* As2Se3, 2D form: revTPSS electron affinity 3.70 eV
* HfZrO4 [P21/c, No. 14]: PBE0@PBE calculated minimum direct band gap 6.346 eV
* GaAl3P3As [R3m, No. 160], (11-20) slab, thickness t = 5.8 Å: PET-MAD-S 1.6+D3(BJ) (machine-learned potential) surface formation energy 1.12 J m⁻²
* low cristobalite (SiO2), (001) slab, thickness t = 8.9 Å: GGA-PBE surface formation energy 1.88 J m⁻²; vs experimental value: SiO2 (phase not stated): mean surface energy = 0.307 J/m² (silica)
* Ta3Ni2Si [Fd-3m], neutral Ta vacancy, 24-atom cell, from the pure elements: MACE-MPA-0 (machine-learned potential) E_form 2.63 eV
* LiCuS [P63/mmc, No. 194], (11-20) slab, thickness t = 5.8 Å: r2SCAN meta-GGA average nearest-neighbour interatomic distance 2.253 Å, separation of the film's two opposite outermost atomic planes 4.363 Å, shortest nearest-neighbor distance 2.145 Å
* galena (PbS) [Fm-3m, No. 225], (110) slab, thickness t = 8.3 Å: GGA-PBEsol average nearest-neighbour interatomic distance 2.720 Å, separation of the film's two opposite outermost atomic planes 6.321 Å, shortest nearest-neighbor distance 2.715 Å
* Ti2CN [P4/mmm, No. 123], V(N)⁰ center, 32-atom cell, μi = μi(pure element): PW91 (remark: doubtful: it includes the strain energy of another functional's geometry) E_form 3.24 eV
* Pb2SSe [R-3m, No. 166], (11-20) slab, thickness t = 4.3 Å: revPBE E_vac − E_VBM 4.49 eV
* Pb2TeS [P4/mmm, No. 123]: PET-OMAD-S (machine-learned potential) shear modulus (VRH average) 22.80 GPa, Young's modulus E in the Hill approximation 58.91 GPa, energy relative to the composition-weighted average of PbS and PbTe in their Fm-3m forms 78.69 meV/atom, Poisson's ratio (Hill) 0.292, polycrystalline P-wave velocity 3.123 km s⁻¹, transverse acoustic velocity vT in polycrystalline form 1.693 km s⁻¹
* Sc7InN8 [C2/m, No. 12], C(N) center (site 1 of 3), 6.25% C doping: GGA-PBE unit cell dimension a 11.14 Å, cell parameter along the b axis 6.419 Å, lattice parameter c 5.584 Å, average of the 6 shortest interatomic distances from the doping site 2.284 Å, relative change in volume per atom 0.725 %
* SnPbGe2Se4 [Pm, No. 6], biaxially strained by +2.25% in the ordered crystal's own (001) plane: DFT-LDA calculated largest spacing between adjacent energy levels near the Fermi level 0.667 eV, calculated ε(lowest unoccupied) − ε(highest occupied) 0.667 eV
* tetragonal WSi2 [I4/mmm, No. 139], (110) slab, thickness t = 11.4 Å: DFT-LDA work function Φ 4.57 eV; vs experimental value: WSi2 (I4/mmm): work function = 4.7 eV (300 K)
* HgMgSe2 [P63mc]: PBEsol+D3 calculated largest spacing between adjacent energy levels near the Fermi level 0.418 eV, calculated ε(lowest unoccupied) − ε(highest occupied) 0.418 eV
* AlIn2GaP4 [P-42m]: GGA-PBEsol conduction-band effective mass 0.19 m0
* Si5CGe4 [R3m, No. 160], Al(Si) center (site 2 of 5), 1 out of 15: GGA-PBE DOS near EF (about ±0.4 eV) 0.123 states/eV per atom